Calculated properties

Cu<sub>2</sub>HgSiTe<sub>4</sub> (Pmn2<sub>1</sub>, orthorhombic), temperature: 600, bands: hse06, carriers: holes, doping: 19 by phonons at Γ and the response to a field (r2SCAN+rVV10) => static permittivity, as AMSET was given it 15.1, polar phonon's effective energy 11 meV
barium mercury tin phosphide (BaHgSnP<sub>2</sub>) (Cc, monoclinic), temperature: 600, bands: hse06, carriers: holes, doping: 19 by phonons at Γ and the response to a field (r2SCAN) => static permittivity, as AMSET was given it 22.4, polar phonon's effective energy 20 meV
Se<sub>2</sub>S (P2/c, monoclinic), temperature: 900, bands: hse06, carriers: electrons, doping: 19 by phonons at Γ and the response to a field (r2SCAN) => static permittivity, as AMSET was given it 6.5, polar phonon's effective energy 12 meV
zirconium tin telluride (ZrSnTe<sub>3</sub>) (Fddd, orthorhombic), temperature: 600, bands: hse06, carriers: holes, doping: 19 by phonons at Γ and the response to a field (r2SCAN) => static permittivity, as AMSET was given it 32.8, polar phonon's effective energy 17 meV
monoclinic ZnAs<sub>2</sub> by phonons at Γ and the response to a field (r2SCAN) => static permittivity, as AMSET was given it 12.8, polar phonon's effective energy 22 meV
ordered Sn<sub>0.5</sub>Ge<sub>0.5</sub>Te (R3m, rhombohedral), temperature: 900, bands: hse06, carriers: holes, doping: 19 by phonons at Γ and the response to a field (r2SCAN) => static permittivity, as AMSET was given it 90.3, polar phonon's effective energy 17 meV
ScGeAsTe<sub>4</sub> (Pnma, orthorhombic), temperature: 900, bands: hse06, carriers: holes, doping: 19 by phonons at Γ and the response to a field (r2SCAN) => static permittivity, as AMSET was given it 37.0, polar phonon's effective energy 17 meV
Sb<sub>2</sub>Te<sub>3</sub> (C2/m, monoclinic), temperature: 600, carriers: electrons, doping: 19 by phonons at Γ and the response to a field (r2SCAN+rVV10) => static permittivity, as AMSET was given it 81.0, polar phonon's effective energy 15 meV
CdI (P63/mmc), temperature: 600, bands: hse06, carriers: holes, doping: 19 by phonons at Γ and the response to a field (r2SCAN+rVV10) => static permittivity, as AMSET was given it 8.2, polar phonon's effective energy 14 meV
half-Heusler TiCoSb by phonons at Γ and the response to a field (r2SCAN) => static permittivity, as AMSET was given it 29.4, polar phonon's effective energy 41 meV
thallium tungsten rhenium selenide (TlW<sub>3</sub>Re<sub>3</sub>Se<sub>8</sub>) (R3, rhombohedral), temperature: 900, bands: hse06, carriers: electrons, doping: 19 by phonons at Γ and the response to a field (r2SCAN) => static permittivity, as AMSET was given it 15.9, polar phonon's effective energy 9 meV
orthorhombic perovskite CdSnO<sub>3</sub>, temperature: 300, bands: hse06, carriers: electrons, doping: 19 by phonons at Γ and the response to a field (r2SCAN) => static permittivity, as AMSET was given it 25.5, polar phonon's effective energy 46 meV
half-Heusler HfIrSb, temperature: 900, bands: hse06, carriers: holes, doping: 19 by phonons at Γ and the response to a field (r2SCAN) => static permittivity, as AMSET was given it 20.1, polar phonon's effective energy 25 meV
YGeSbTe4 (Pnma), temperature: 900, bands: hse06, carriers: holes, doping: 19 by phonons at Γ and the response to a field (r2SCAN) => static permittivity, as AMSET was given it 31.7, polar phonon's effective energy 14 meV
ordered Ge<sub>1.5</sub>Si<sub>0.5</sub>Te<sub>3</sub> (P1, triclinic) by phonons at Γ and the response to a field (r2SCAN+rVV10) => static permittivity, as AMSET was given it 10.8, polar phonon's effective energy 16 meV
rutile-type SiO<sub>2</sub>, temperature: 300, bands: hse06, carriers: electrons, doping: 19 by phonons at Γ and the response to a field (r2SCAN) => static permittivity, as AMSET was given it 10.6, polar phonon's effective energy 116 meV
KInSb4 (Pnma), temperature: 600, bands: hse06, carriers: electrons, doping: 19 by phonons at Γ and the response to a field (r2SCAN) => static permittivity, as AMSET was given it 13.4, polar phonon's effective energy 13 meV
barium zinc nitride (BaZn<sub>2</sub>N<sub>2</sub>) (I4<sub>1</sub>/amd, tetragonal), temperature: 600, bands: hse06, carriers: holes, doping: 19 by phonons at Γ and the response to a field (r2SCAN) => static permittivity, as AMSET was given it 16.5, polar phonon's effective energy 28 meV
FeInGa2 (P21/c), temperature: 300, bands: hse06, carriers: holes, doping: 19 by phonons at Γ and the response to a field (r2SCAN+rVV10) => static permittivity, as AMSET was given it 40.0, polar phonon's effective energy 33 meV
Ag<sub>2</sub>MgGeTe<sub>4</sub> (Pc, monoclinic) by phonons at Γ and the response to a field (r2SCAN) => static permittivity, as AMSET was given it 10.8, polar phonon's effective energy 21 meV
copper cadmium zinc oxide (Cu<sub>4</sub>CdZnO<sub>8</sub>) (I-4, tetragonal), temperature: 900, bands: hse06, carriers: electrons, doping: 19 by phonons at Γ and the response to a field (r2SCAN) => static permittivity, as AMSET was given it 17.5, polar phonon's effective energy 27 meV
AuInSiTe<sub>4</sub> (P222, orthorhombic) by phonons at Γ and the response to a field (r2SCAN) => static permittivity, as AMSET was given it 14.2, polar phonon's effective energy 12 meV
Ba<sub>3</sub>MgTe<sub>2</sub>S<sub>3</sub> (P-62m, hexagonal), temperature: 600, bands: hse06, carriers: electrons, doping: 19 by phonons at Γ and the response to a field (r2SCAN+rVV10) => static permittivity, as AMSET was given it 13.8, polar phonon's effective energy 23 meV
Ba3Al2Sb4 (C2/c), temperature: 900, bands: hse06, carriers: holes, doping: 19 by phonons at Γ and the response to a field (r2SCAN) => static permittivity, as AMSET was given it 17.8, polar phonon's effective energy 15 meV
zinc antimonide (ZnSb<sub>2</sub>) (P2<sub>1</sub>/c, monoclinic), temperature: 600, bands: hse06, carriers: electrons, doping: 19 by phonons at Γ and the response to a field (r2SCAN+rVV10) => static permittivity, as AMSET was given it 14.9, polar phonon's effective energy 17 meV
Sr<sub>3</sub>LaBi<sub>3</sub> intermetallic (P2<sub>1</sub>3, cubic), temperature: 600, carriers: electrons, doping: 19 by phonons at Γ and the response to a field (r2SCAN+rVV10) => static permittivity, as AMSET was given it 23.6, polar phonon's effective energy 15 meV
cesium indium antimonide (CsInSb<sub>4</sub>) (Pnma, orthorhombic), temperature: 300, bands: hse06, carriers: electrons, doping: 19 by phonons at Γ and the response to a field (r2SCAN) => static permittivity, as AMSET was given it 11.9, polar phonon's effective energy 11 meV
CuTeCl<sub>5</sub> (P4/n, tetragonal), temperature: 300, bands: hse06, carriers: electrons, doping: 19 by phonons at Γ and the response to a field (r2SCAN+U+rVV10) => static permittivity, as AMSET was given it 9.5, polar phonon's effective energy 29 meV
AlTe (P63/mmc), temperature: 300, bands: hse06, carriers: electrons, doping: 19 by phonons at Γ and the response to a field (r2SCAN+rVV10) => static permittivity, as AMSET was given it 8.5, polar phonon's effective energy 36 meV
chalcopyrite AgGaTe<sub>2</sub>, temperature: 600, bands: hse06, carriers: holes, doping: 19 by phonons at Γ and the response to a field (r2SCAN) => static permittivity, as AMSET was given it 12.3, polar phonon's effective energy 22 meV
lead magnesium selenide (Pb<sub>4</sub>MgSe<sub>5</sub>) (I4, tetragonal), temperature: 600, bands: hse06, carriers: electrons, doping: 19 by phonons at Γ and the response to a field (r2SCAN+rVV10) => static permittivity, as AMSET was given it 77.6, polar phonon's effective energy 20 meV
MgCdSb2 (P212121), temperature: 900, bands: hse06, carriers: holes, doping: 19 by phonons at Γ and the response to a field (r2SCAN) => static permittivity, as AMSET was given it 22.7, polar phonon's effective energy 16 meV